Calculated properties

Crystal & Symmetry & Method & Modulus of elasticity in shear [GPa] & Young's modulus [GPa] & Poisson's ratio ν & Volumetric mass density [g cm⁻³] & Bulk modulus under hydrostatic loading [GPa] & Ranganathan–Ostoja-Starzewski anisotropy index & expt. \\
\hline
NbZn$_{2}$In & P4/mmm & r2SCAN & 76.5 & 191 & 0.25 & 8.43 & 125 & 0.04 & - \\
Sr2AgIn2 & C2/m & r2SCAN & 17.1 & 44.4 & 0.30 & 5.50 & 36.2 & 0.17 & - \\
Ga$_{4}$BiAs$_{3}$ & P$\bar{4}$3m & r²SCAN+rVV10 & 39.3 & 98.0 & 0.25 & 6.02 & 64.3 & 0.42 & - \\
ScI3 & R-3 & r²SCAN+rVV10 & 9.7 & 23.7 & 0.23 & 4.66 & 14.0 & 0.91 & density 4.7 g/cm³ \\